According to r2SCAN+rVV10//rev-vdW-DF2, *SiH3 → *SiH2 + *H over Ru(0001) (remark: the same calculation in rev-vdW-DF2 missed its lab check) has an activation barrier from the adsorbed reactant of 0.01 eV.